Boltzmann transport at a constant relaxation time (r²SCAN's bands fitted to HSE06's, with spin-orbit coupling) gives Cs2Ni3S4 (space group P63/mmc) (temperature: 600, bands: hse06, doping: 21) a S (p-type, 10²¹ cm⁻³, 600 K, constant τ) of 109 uV/K, a conductivity mass for p-type doping of 10²¹ cm⁻³ at 600 K of 1.58 m_e, a hole complexity factor at 600 K and p = 10²¹ cm⁻³ of 1.4, a (S²σ)_max for hole doping (CRTA, τ = 10 fs, T = 600 K) of 25.1 μW/(cm K²), a maximum p-type power factor along the best axis at 600 K (τ = 10 fs) of 37.6 μW/(cm K²) and a p-type power factor anisotropy at 600 K (best-axis peak over worst-axis value at the same doping) of 1000.